We ran RPBE//r2SCAN+rVV10 on the etch step (*O)2Si(OH)2 + HF(g) → (*O)2SiF(OH) + H2O(g) (HF replacing OH) on amorphous SiO2 with 4.1 OH per nm² (at a site where one Si atom starts bonded to O at 1.60, O at 1.63, O at 1.64, O at 1.64 Å, 1.45 nm² cell) (remark: not checked against measurements; one patch of a glass that a learned potential made; one site of one small amorphous model; the surface is metastable, as it has a lower form) and found that its pre-reaction adsorption energy, negative for a bound state is -0.47 eV.